Calculated properties

We ran DFT (r2SCAN) on a (010)-oriented surface of WMo<sub>2</sub> in C2/m, no. 12 (8.9 Å thick film) and found that its electronic DOS in a window of about ±0.2 eV centered on the Fermi energy is 0.807 states/eV per atom. When a (11-20)-oriented surface of In<sub>2</sub>AlP<sub>2</sub>As in P3m1, no. 156 (6.2 Å thick film) is calculated with DFT-PBE, the mean distance to the closest neighbouring atom is 2.477 Å, the slab thickness d between the centres of the outermost atoms is 4.961 Å and the minimum distance between any two atoms is 2.331 Å. When a nanosheet of ScSb<sub>3</sub>STe<sub>5</sub> is calculated with hybrid DFT (HSE06) (remark: doubtful), the E<sub>vac</sub> − E<sub>CBM</sub> is 3.9 eV. We ran DFT (r2SCAN) on N substituting for O (site 3 of 4) in Sn3GeO8 in Pmmm (1 in 16) and found that its a-axis lattice constant is 3.142 Å, its lattice parameter b is 6.608 Å, its c is 6.700 Å, its average distance from the dopant site to its 3 nearest neighbors is 2.075 Å and its change in cell volume per atom is 1.046 %. We ran DFT-PBE on N incorporated on the P sublattice in Al<sub>4</sub>PAs<sub>2</sub>Sb in P-42m, no. 111 (1 in every 8 substituted) and found that its substitution energy E<sub>sub</sub> is 0.6 eV. We ran DFT (LDA) on a (010)-oriented surface of ordered In<sub>0.5</sub>Ga<sub>0.5</sub>As in Cm, no. 8 (4.2 Å thick film) and found that its theoretical lowest direct bandgap is 1.704 eV. Measurements on In0.5Ga0.5As (alloy, F-43m) find a band gap of 0.72 eV (polycrystal, 300 K, direct, n = 5e16 to 2.5e18 cm-3, photoconductivity). We ran DFT-PBE on a (001)-oriented surface of Cu2Sb-type MnAlGe (11.7 Å thick film) (remark: doubtful: it includes the strain energy of another functional's geometry) and found that its surface energy is 1.2 J/m². We ran PBE+D3(BJ) on Ga substituting for Si in SiGe in R-3m (1 in 14) (remark: doubtful: it includes the strain energy of another functional's geometry) and found that its substitution energy E<sub>sub</sub> is 0.4 eV.